Simulation summary

formula  space group  theory  atomic volume [Å^3/atom]
TaTi3O8  Immm  SevenNet-l3i5 (machine-learned potential)  11.1